DFT results

[HSE06 on r2SCAN geometries] amorphous InGaZnO4 of low density (4.75 g/cm³), O atom (bonded to 1 In, 1 Ga and 1 Zn; 2.91 Å from the defect) at interstitial H (charge -1; as a hydroxyl; nearest metals Zn at 2.4 Å, In at 2.5 Å, Zn at 2.5 Å, Zn at 2.9 Å and Ga at 3.1 Å) (remark: such values missed their lab check; a learned potential made the glass; metals trap two of the electrons, and in HSE06 such forms are almost never as stable as charge +1): ¹⁷O quadrupole coupling constant (C_Q) = -4.61 MHz
[LAK on r2SCAN geometries] a-In–Ga–Zn–O with cation ratio In:Ga:Zn = 1:3:2, O atom (bonded to 1 In, 2 Ga and 1 Zn; 3.02 Å from the defect) at an O vacancy (charge +2; the missing O was bonded to 1 In and 2 Ga; nearest metals Ga at 2.2 Å, In at 2.6 Å, Ga at 3.0 Å, Zn at 3.4 Å and In at 3.5 Å) (remark: such values missed their lab check; a learned potential made the glass; includes a lasting rearrangement of the glass): ¹⁷O quadrupole coupling constant (C_Q) = -2.62 MHz
[HSE06 on r2SCAN geometries] amorphous Ga-Zn oxide (Ga:Zn = 5:1), O atom (bonded to 2 Ga and 1 Zn; 3.81 Å from the defect) at interstitial H (charge -1; as a hydroxyl; nearest metals Ga at 2.6 Å, Zn at 2.7 Å, Ga at 3.1 Å, Ga at 3.2 Å and Ga at 3.3 Å) (remark: such values missed their lab check; a learned potential made the glass; metals trap two of the electrons, and in HSE06 such forms are almost never as stable as charge +1; includes a lasting rearrangement of the glass): ¹⁷O quadrupole coupling constant (C_Q) = 5.61 MHz
[LAK on r2SCAN geometries] a-In–Ga–Zn–O with cation ratio In:Ga:Zn = 4:2:3, O atom (bonded to 2 In, 1 Ga and 1 Zn; 3.67 Å from the defect) at interstitial H (charge -1; as a hydroxyl; nearest metals Zn at 2.5 Å, Zn at 2.5 Å, In at 2.6 Å, In at 2.9 Å and In at 3.0 Å) (remark: such values missed their lab check; a learned potential made the glass; it may ionize in a larger cell; metals trap two of the electrons, and in HSE06 such forms are almost never as stable as charge +1): ¹⁷O quadrupole coupling constant (C_Q) = 2.20 MHz
[HSE06 on r2SCAN geometries] am-In2O3, O atom (bonded to 4 In; 3.64 Å from the defect) at interstitial H (charge -1; as a hydroxyl; nearest metals In at 2.6 Å, In at 2.7 Å, In at 2.8 Å, In at 2.9 Å and In at 3.0 Å) (remark: such values missed their lab check; a learned potential made the glass; metals trap two of the electrons, and in HSE06 such forms are almost never as stable as charge +1; includes a lasting rearrangement of the glass): ¹⁷O quadrupole coupling constant (C_Q) = -2.39 MHz
[HSE06 on r2SCAN geometries] a-In–Ga–Zn–O with cation ratio In:Ga:Zn = 1:4:1, O atom (bonded to 2 In and 1 Ga at 1.84 to 2.24 Å), defect-free quenched configuration #1 (remark: such values missed their lab check; a learned potential made the glass): ¹⁷O quadrupole coupling constant (C_Q) = 5.64 MHz
[DFT-r2SCAN] amorphous In-Ga-Zn oxide (In:Ga:Zn = 10:1:1), O atom (bonded to 2 In, 1 Ga and 1 Zn at 1.83 to 2.33 Å), defect-free, quenched sample 2 (remark: such values missed their lab check; a learned potential made the glass): ¹⁷O quadrupole coupling constant (C_Q) = 3.42 MHz, η (EFG) = 0.36
[LAK on r2SCAN geometries] a-In–Ga–Zn–O with cation ratio In:Ga:Zn = 3:1:2, O atom (bonded to 2 In and 1 Ga; 3.79 Å from the defect) at an O vacancy holding two H (charge 0; as two H on metals; the missing O was bonded to 2 In and 1 Ga; nearest metals Ga at 1.8 Å, In at 2.1 Å, In at 2.4 Å, Ga at 3.4 Å and Zn at 3.5 Å) (remark: such values missed their lab check; a learned potential made the glass; the sign means little, as η is near 1): ¹⁷O quadrupole coupling constant (C_Q) = -4.89 MHz
[LAK on r2SCAN geometries] a-In–Ga–Zn–O with cation ratio In:Ga:Zn = 1:2:1, O atom (bonded to 2 Ga and 1 Zn; 3.11 Å from the defect) at an O vacancy holding two H (charge +2; as one H on metal and a hydroxyl; the missing O was bonded to 1 Ga and 3 Zn; nearest metals Zn at 1.8 Å, Zn at 1.9 Å, Zn at 2.1 Å, Ga at 2.4 Å and In at 3.4 Å) (remark: such values missed their lab check; a learned potential made the glass): ¹⁷O quadrupole coupling constant (C_Q) = -4.99 MHz
[LAK on r2SCAN geometries] amorphous In-Ga oxide (In:Ga = 1:1), O atom (bonded to 1 In and 2 Ga; 3.92 Å from the defect) at interstitial H (charge +1; as a hydroxyl; nearest metals Ga at 2.3 Å, Ga at 2.3 Å, Ga at 2.5 Å, Ga at 2.9 Å and In at 3.2 Å) (remark: such values missed their lab check; a learned potential made the glass): ¹⁷O quadrupole coupling constant (C_Q) = 4.66 MHz
[r2SCAN with semicore states] a-In–Ga–Zn–O with cation ratio In:Ga:Zn = 2:2:1, O atom (bonded to 1 In, 1 Ga and 1 Zn at 1.81 to 2.10 Å), defect-free quenched configuration #2 (remark: such values missed their lab check; a learned potential made the glass; the sign means little, as η is near 1): ¹⁷O quadrupole coupling constant (C_Q) = -5.15 MHz
[DFT-r2SCAN] amorphous Ga-Zn oxide (Ga:Zn = 1:2), O atom (bonded to 1 Ga and 3 Zn; 3.41 Å from the defect) at an O vacancy (charge 0; the missing O was bonded to 1 Ga and 2 Zn; nearest metals Zn at 1.4 Å, Ga at 1.5 Å, Zn at 2.2 Å, Ga at 3.2 Å and Ga at 3.5 Å) (remark: such values missed their lab check; a learned potential made the glass): ¹⁷O quadrupole coupling constant (C_Q) = 2.61 MHz, η (EFG) = 0.87
[r2SCAN with semicore states] am-Ga2O3, O atom (bonded to 3 Ga at 1.83 to 2.11 Å), defect-free quenched configuration #4 (remark: such values missed their lab check; a learned potential made the glass): ¹⁷O quadrupole coupling constant (C_Q) = 5.20 MHz
[LAK on r2SCAN geometries] amorphous In-Zn oxide (In:Zn = 2:1), O atom (bonded to 3 In and 1 Zn; 3.14 Å from the defect) at interstitial H (charge -1; as a hydroxyl; nearest metals In at 2.6 Å, Zn at 2.7 Å, In at 2.7 Å, In at 2.7 Å and Zn at 2.8 Å) (remark: such values missed their lab check; a learned potential made the glass; it may ionize in a larger cell; metals trap two of the electrons, and in HSE06 such forms are almost never as stable as charge +1): ¹⁷O quadrupole coupling constant (C_Q) = -1.63 MHz
[HSE06 on r2SCAN geometries] a-In–Ga–Zn–O with cation ratio In:Ga:Zn = 3:1:1, O atom (bonded to 2 In and 1 Ga at 1.83 to 2.10 Å), defect-free quenched configuration #3 (remark: such values missed their lab check; a learned potential made the glass): ¹⁷O quadrupole coupling constant (C_Q) = 4.26 MHz
[DFT-r2SCAN] amorphous In-Zn oxide (In:Zn = 1:2), O atom (bonded to 2 In and 2 Zn; 2.72 Å from the defect) at an O vacancy holding one H (charge +1; as H on metal; the missing O was bonded to 2 In and 2 Zn; nearest metals Zn at 1.9 Å, In at 2.1 Å, In at 2.3 Å, Zn at 2.9 Å and Zn at 3.5 Å) (remark: such values missed their lab check; a learned potential made the glass): ¹⁷O quadrupole coupling constant (C_Q) = -1.96 MHz, η (EFG) = 0.85
[LAK on r2SCAN geometries] amorphous In-Ga-Zn oxide (In:Ga:Zn = 5:1:3), O atom (bonded to 3 In and 1 Zn; 3.82 Å from the defect) at an O vacancy holding one H (charge +1; as H on metal; the missing O was bonded to 2 In, 1 Ga and 1 Zn; nearest metals Ga at 2.0 Å, In at 2.3 Å, In at 2.5 Å, Zn at 2.5 Å and In at 3.4 Å) (remark: such values missed their lab check; a learned potential made the glass): ¹⁷O quadrupole coupling constant (C_Q) = 3.54 MHz
[LAK on r2SCAN geometries] a-In–Ga–Zn–O with cation ratio In:Ga:Zn = 1:1:2, O atom (bonded to 2 In, 1 Ga and 1 Zn; 3.39 Å from the defect) at an O vacancy holding one H (charge -1; as H on metal; the missing O was bonded to 2 In and 2 Zn; nearest metals Zn at 1.6 Å, In at 1.9 Å, Zn at 2.3 Å, In at 2.8 Å and Zn at 3.5 Å) (remark: such values missed their lab check; a learned potential made the glass; metals trap two of the electrons, and in HSE06 such forms are almost never as stable as charge +1): ¹⁷O quadrupole coupling constant (C_Q) = 4.29 MHz
[DFT-r2SCAN] non-crystalline In-Zn oxide of metal composition In:Zn = 1:3, O atom (bonded to 1 In and 3 Zn; 2.72 Å from the defect) at an O vacancy holding one H (charge +1; as H on metal; the missing O was bonded to 2 In and 2 Zn; nearest metals In at 2.1 Å, Zn at 2.2 Å, In at 2.5 Å, Zn at 2.7 Å and Zn at 2.7 Å) (remark: such values missed their lab check; a learned potential made the glass): ¹⁷O quadrupole coupling constant (C_Q) = 3.01 MHz, η (EFG) = 0.09
[r2SCAN with semicore states] a-In–Ga–Zn–O with cation ratio In:Ga:Zn = 2:1:1, O atom (bonded to 2 In, 1 Ga and 1 Zn at 1.88 to 2.17 Å), defect-free quenched configuration #1 (remark: such values missed their lab check; a learned potential made the glass): ¹⁷O quadrupole coupling constant (C_Q) = -3.56 MHz
[r2SCAN with semicore states] a-In–Ga–Zn–O with cation ratio In:Ga:Zn = 4:1:1, O atom (bonded to 2 Ga and 1 Zn at 1.88 to 1.92 Å), defect-free quenched configuration #3 (remark: such values missed their lab check; a learned potential made the glass): ¹⁷O quadrupole coupling constant (C_Q) = 3.49 MHz
[LAK on r2SCAN geometries] non-crystalline Ga-Zn oxide of metal composition Ga:Zn = 2:1, O atom (bonded to 3 Zn; 3.12 Å from the defect) at an O vacancy (charge 0; the missing O was bonded to 2 Ga and 2 Zn; nearest metals Ga at 1.4 Å, Ga at 1.6 Å, Zn at 2.1 Å, Zn at 2.6 Å and Ga at 3.4 Å) (remark: such values missed their lab check; a learned potential made the glass): ¹⁷O quadrupole coupling constant (C_Q) = 4.73 MHz
[HSE06 on r2SCAN geometries] a-In–Ga–Zn–O with cation ratio In:Ga:Zn = 2:1:2, O atom (bonded to 3 In and 1 Ga; 3.69 Å from the defect) at interstitial H (charge +1; as a hydroxyl; nearest metals In at 2.6 Å, Zn at 2.7 Å, In at 2.7 Å, In at 2.7 Å and In at 2.8 Å) (remark: such values missed their lab check; a learned potential made the glass): ¹⁷O quadrupole coupling constant (C_Q) = 3.95 MHz
[LAK on r2SCAN geometries] amorphous In-Ga-Zn oxide (In:Ga:Zn = 1:3:6), O atom (bonded to 1 In, 1 Ga and 2 Zn; 3.00 Å from the defect) at an O vacancy (charge 0; the missing O was bonded to 1 In, 2 Ga and 1 Zn; nearest metals Ga at 1.6 Å, Ga at 1.7 Å, Zn at 1.8 Å, In at 2.8 Å and Ga at 3.2 Å) (remark: such values missed their lab check; a learned potential made the glass): ¹⁷O quadrupole coupling constant (C_Q) = 1.44 MHz
[HSE06 on r2SCAN geometries] non-crystalline In-Zn oxide of metal composition In:Zn = 5:1, O atom (bonded to 3 In and 1 Zn; 2.74 Å from the defect) at an O vacancy (charge +2; the missing O was bonded to 3 In and 1 Zn; nearest metals Zn at 2.5 Å, In at 2.6 Å, In at 2.7 Å, In at 2.7 Å and In at 3.0 Å) (remark: such values missed their lab check; a learned potential made the glass): ¹⁷O quadrupole coupling constant (C_Q) = 4.11 MHz
[LAK on r2SCAN geometries] non-crystalline In-Ga oxide of metal composition In:Ga = 1:5, O atom (bonded to 3 In and 1 Ga; 2.87 Å from the defect) at an O vacancy (charge 0; the missing O was bonded to 2 In and 2 Ga; nearest metals In at 2.0 Å, In at 2.0 Å, Ga at 2.1 Å, Ga at 2.5 Å and Ga at 3.1 Å) (remark: such values missed their lab check; a learned potential made the glass): ¹⁷O quadrupole coupling constant (C_Q) = 2.26 MHz
[HSE06 on r2SCAN geometries] amorphous In-Ga oxide (In:Ga = 3:1), O atom (bonded to 1 In and 2 Ga; 2.63 Å from the defect) at an O vacancy (charge 0; the missing O was bonded to 1 In and 2 Ga; nearest metals Ga at 1.5 Å, In at 1.9 Å, Ga at 2.4 Å, Ga at 2.7 Å and Ga at 3.5 Å) (remark: such values missed their lab check; a learned potential made the glass): ¹⁷O quadrupole coupling constant (C_Q) = 5.29 MHz
[LAK on r2SCAN geometries] non-crystalline In-Zn oxide of metal composition In:Zn = 1:5, O atom (bonded to 4 Zn at 1.91 to 2.17 Å), defect-free quenched configuration #2 (remark: such values missed their lab check; a learned potential made the glass): ¹⁷O quadrupole coupling constant (C_Q) = 2.37 MHz
[LAK on r2SCAN geometries] a-In–Ga–Zn–O with cation ratio In:Ga:Zn = 1:1:4, O atom (bonded to 4 Zn; 3.80 Å from the defect) at an O vacancy holding two H (charge 0; as two H on metals; the missing O was bonded to 1 Ga and 2 Zn; nearest metals Zn at 1.8 Å, Zn at 1.9 Å, Ga at 2.4 Å, Zn at 3.3 Å and Ga at 3.3 Å) (remark: such values missed their lab check; a learned potential made the glass; the sign means little, as η is near 1): ¹⁷O quadrupole coupling constant (C_Q) = -2.42 MHz
[DFT-r2SCAN] amorphous In-Ga oxide (In:Ga = 1:2), O atom (bonded to 2 In and 1 Ga; to 2 In and 2 Ga without the defect; 1.49 Å from the defect) at an O vacancy (charge +2; the missing O was bonded to 1 In and 2 Ga; nearest metals In at 1.9 Å, Ga at 2.0 Å, Ga at 2.1 Å, In at 3.3 Å and In at 3.4 Å) (remark: such values missed their lab check; a learned potential made the glass; includes a lasting rearrangement of the glass): ¹⁷O quadrupole coupling constant (C_Q) = 7.75 MHz, η (EFG) = 0.11